Task: estimate the r²SCAN result for N6 Y1 Zr5 [C2/m, no. 12].
Answer: second-order elastic constant C44 179 GPa, second-order elastic constant C55 177 GPa, second-order elastic constant C66 154 GPa, second-order elastic constant C15 -33.6 GPa, second-order elastic constant C25 34.0 GPa and second-order elastic constant C35 -0.9 GPa